Computed values

r²SCAN gives ScNiZn₄ (space group Pmma) a volume-normalized absorption cross section of a small nanosphere in water (400–700 nm) of 17 μm²/μm³ and a volume-normalized absorption cross section of a small nanosphere in water (700–1350 nm) of 5.3 μm²/μm³.

r²SCAN+rVV10 gives La3SiTe2 (space group Immm) a shear modulus of elasticity of 33.5 GPa, a Young's modulus of elasticity of 84.5 GPa, a Poisson's ratio (μ) of 0.26, a density of 5.91 g/cm^3, a bulk modulus B of 59.4 GPa and a universal elastic anisotropy (AU) of 1.7.

r²SCAN predicts that Y₃Zn₉In₂ (space group Immm) has a minimum Zn–Zn interatomic distance of 2.47 Å, a Zn–In nearest-neighbor distance of 2.66 Å and an Y–Zn nearest-neighbor distance of 3.02 Å.

r²SCAN+rVV10 gives CsGdS₂ (space group R3̄m) a mean combined spin moment of each Gd atom and the polarization it induces of 7 Bohr magnetons.

r²SCAN predicts that Sc₄Ru₇Ge₆ (space group Im3̄m) has an interband imaginary permittivity ε″ at 3 eV of 19 and an interband imaginary permittivity ε″ at 5 eV of 8.4.

r²SCAN gives Al₈Si (space group I4/mmm) a ρλ along the worst axis of 6.31 ×10⁻¹⁶ Ω m².

r²SCAN predicts that Rh₂NiGe (space group Fmmm) has a Ni–Ge nearest-neighbor distance of 2.50 Å and a Rh–Ge nearest-neighbor distance of 2.55 Å.

r²SCAN+rVV10 predicts that MgN₂I₂ (space group C2/m) has an a-axis hole effective mass of 1.3 m_0 and a hole effective mass along b of 1.4 m_0.

r²SCAN predicts that NiPt₉Zn₂ (space group P4/mmm) has a ρλ along the worst axis of 13.4 ×10⁻¹⁶ Ω m².

r²SCAN gives Sr₂AgSn₃ (space group Cm) a B0 of 44 GPa.

r²SCAN gives K₃Na₂ZnF₉ (space group P3̄m1) a mean Bader effective charge QB of K of 0.91 e, a mean Bader effective charge QB of Na of 0.89 e, a mean Bader effective charge QB of Zn of 1.75 e and a mean Bader effective charge QB of F of -0.70 e.

r²SCAN+U gives TlBiMnF₆ (space group P3̄1c) a formation enthalpy of -2.51 eV per atom.